{"compound": "orthorhombic YSc2In3N6", "space_group": "Pmm2, No. 25", "system": "neutral vacant In site (Va_In) (site 3 of 3), supercell of 24 atoms", "method": "r2SCAN meta-GGA", "remark": "doubtful: the moment doesn't fit the electron count, so bands are partly filled on this k-mesh", "net spin magnetic moment per cell [μB]": 2.844, "maximum site-projected spin moment [μB]": 0.381}
{"compound": "rhombohedral Mg2PtGaO6", "space_group": "R3, No. 146", "system": "Ge incorporated on the Ga sublattice (Ge_Ga), substituted fraction x = 1/4", "method": "r2SCAN meta-GGA", "density of states within about 0.4 eV of the Fermi energy [states/eV per atom]": 0.391}
{"compound": "AgAu7CuSn2", "space_group": "Cm", "method": "r2SCAN meta-GGA", "density of states within about 0.4 eV of the Fermi energy [states/eV per atom]": 0.305}
{"compound": "tetragonal HfNi2ZnAl4", "space_group": "I4/mmm, No. 139", "system": "Ti incorporated on the Hf sublattice (Ti_Hf), substituted fraction x = 1/4", "method": "r2SCAN meta-GGA", "substitutional energy [eV]": 0.09}
{"compound": "rhombohedral BaBi2O4", "space_group": "R-3m, No. 166", "system": "freestanding sheet, 1 ML", "method": "PBEsol+D3(BJ)", "conduction band minimum below the vacuum level [eV]": 1.68}
{"compound": "MgBi2O6", "space_group": "P42/mnm", "system": "Li substituting for Bi, 1 in 8", "method": "r2SCAN meta-GGA", "net spin magnetic moment per cell [μB]": 4, "maximum site-projected spin moment [μB]": 0.764}
{"compound": "tetragonal Sr2OTe", "space_group": "P4/nmm, No. 129", "method": "HISS", "calculated width of the largest electronic gap close to E_F [eV]": 3.192, "calculated energy gap between occupied and unoccupied states [eV]": 3.192}
{"compound": "PtNb2S4Se2", "space_group": "C2/m", "system": "neutral Pt-on-S antisite (next to 3 Nb), 27-atom cell, from the pure elements", "method": "HSE06 hybrid DFT", "remark": "doubtful: it includes the strain energy of another functional's geometry", "E_form [eV]": 1.55}
{"compound": "monoclinic AgZnGaSe3", "space_group": "Cm, No. 8", "method": "PBEsol+D3(BJ)", "density of states within about 0.2 eV of the Fermi energy [states/eV per atom]": 0.038}
{"compound": "monoclinic Sc5SiS5(100)", "space_group": "C2/m, No. 12", "system": "16.5 Å thick", "method": "HSE06 hybrid DFT", "remark": "doubtful: it includes the strain energy of another functional's geometry", "surface energy per unit area [J/m2]": 1.55}
{"compound": "Sr2Bi2O2S3", "space_group": "C2/m", "system": "(010) surface, 7.9 Å film", "method": "HSE06 hybrid DFT", "conduction band minimum below the vacuum level [eV]": 2.28}
{"compound": "Y6Pd3In22Sn2", "space_group": "P2", "system": "far pair", "method": "r2SCAN meta-GGA", "density of states within about 0.4 eV of the Fermi energy [states/eV per atom]": 0.377, "defect pairing energy (negative when pairing is favourable) [eV]": 0.278}